Within DFT-PBEsol, CsMgBr3 (cesium magnesium bromide) in P63/mmc, #194 is found to have a calculated bandgap of 4.09 eV.

MgZnO2 in Pmma (-1% biaxial strain in the (100) plane) was studied in MACE-MPA-0+D3(BJ) (machine-learned potential), where its energy relative to the unstrained structure equals 1.948 meV/atom and its mean biaxial stress (tension positive) equals -2.863 GPa.

Within HSE06@PBE, ordered Ga0.5Al0.5Sb0.25As0.75 in Fmm2, #42 ([001], [010] shear strain component = +5.4%) is found to have a calculated bandgap of 0.97 eV.

antifluorite potassium hexabromoosmate was studied in WC, where its electronic DOS in a window of about ±0.2 eV centered on the Fermi energy equals 0.522 states/eV per atom, its spin polarisation near the Fermi level equals -95.73 % and its largest single-site spin moment (m_max) equals 1.184 μB.